Calculated properties

WC gives TlInAl₂Po₄ (space group I422, #97) (remark: doubtful: it includes the strain energy of another functional's geometry) an energy of mixing from TlAlPo2 and InAlPo2 in the I4/mcm structure of 1.070 meV/atom.